[r²SCAN+SOC] Y2NiGe6 [Pm], La_Y (10-fold site), 1 out of 8 (remark: doubtful: it includes the strain energy of another functional's geometry): ΔE_sub = 0.06 eV
[LDA] Zn5S3Se2 [Imm2], (100)-oriented surface, thickness t = 7.7 Å: IP = 6.15 eV
[SevenNet-0 (machine-learned potential)] In3PAsSb [P-4m2], neutral P vacancy (site 1 of 2), 24-atom cell, from the pure elements: defect formation energy = 1.35 eV
[r²SCAN+rVV10] Mg2ZnN2 [C2/m], neutral Mg-on-Zn antisite, 40-atom cell, from the pure elements: defect formation energy = -0.93 eV
[r2SCAN] MgZnSe2 [Pmc21], As_Se (site 2 of 2), 1 out of 16: total magnetization of the cell = 1 μ_B, largest local magnetic moment (spin contribution) = 0.364 μ_B
[HSE06] Rb2CdZn2O4 [C2/m], (110)-oriented surface, thickness t = 13.1 Å (remark: doubtful: the reference from which the result counts may be unsound): surface energy per unit area = 0.40 J/m²
[MS0] HfZrCoSi2 [I-4m2], (100)-oriented surface, thickness t = 3.8 Å (remark: doubtful: it includes the strain energy of another functional's geometry): surface energy per unit area = 1.62 J/m²
[PBEsol+DMFT] CuMn2InSe4 [I-42m], neutral O_i, 32-atom supercell: highest long-lived on-site d-electron moment in the paramagnetic (PM) phase = 4.776 μ_B, largest instantaneous d-shell magnetic moment = 4.800 μ_B
[PBEsol] Y2In3 [Fdd2], Ga substituting for In (11-fold site), 1 in 18: ΔE_sub = -0.11 eV
[r2SCAN] Tl2Se5 [C2/m]: CBM effective mass = 0.18 m_0
[SCAN+rVV10] Mg2Pd2In3 [C2/m]: N(E) within ~0.2 eV of E_F = 0.261 states/eV per atom
[BEEF-vdW] Co5Ni [P-62m], (10-10)-oriented surface, thickness t = 7.4 Å: N(E) within ~0.2 eV of E_F = 1.143 states/eV per atom, largest local magnetic moment (spin contribution) = 1.890 μ_B
[r²SCAN+D4] Ga6Al2N5P3 [Cm], neutral Ga_i, supercell size: 32 atoms, reference: pure elements (remark: doubtful: it includes the strain energy of another functional's geometry): defect formation energy = 4.50 eV
[SevenNet-0 (machine-learned potential)] AgRhF5 [C2/c], neutral V_F (site 2 of 3), supercell size: 28 atoms, reference: pure elements: defect formation energy = 2.23 eV
[r²SCAN+D3(BJ)] 1T-hafnium ditelluride [P-3m1], Se_Te, 1 out of 18: N(E) within ~0.4 eV of E_F = 0.188 states/eV per atom
[PBEsol] BeHgZn2S4 [R3m], (11-20)-oriented surface, thickness t = 5.6 Å: IP = 6.06 eV